First-principles data

Q: What does DFT (PBEsol) give for CsRb2ReO4 [I-4] (remark: doubtful)?
A: The mean electron effective mass is 2.29 m_e.